DFT results

crystal  case  method  remark  alloy formation energy referenced to the corresponding GeSe and GeTe sheets [meV atom⁻¹]
Ge2TeSe  isolated sheet  WC  doubtful: it includes the strain energy of another functional's geometry  10.23
Ge4Te3Se  isolated sheet  DFT (PBE)  -  6.180